Calculated properties

rev-vdW-DF2 predicts that an ordered monolayer of the phosphonic acid C6H7O3P (R-PO(OH)2 → RPO3* + H2, R = phenyl) on clean Rh(111) (3.22 molecules per nm², 1 per cell) (remark: this kind of calculation missed its lab check; such tilts were far too large) has an angle between the chain axis and the surface normal of 2 deg.
rev-vdW-DF2 predicts that an ordered monolayer of the thiol C6HF5S (R-SH → RS* + H*, R = pentafluorophenyl, H* on a surface anion) on clean (10-10) facet of GaN (3.04 molecules per nm², 1 per cell) (remark: this kind of calculation missed its lab check; such tilts were far too large) has an angle between the chain axis and the surface normal of 67 deg.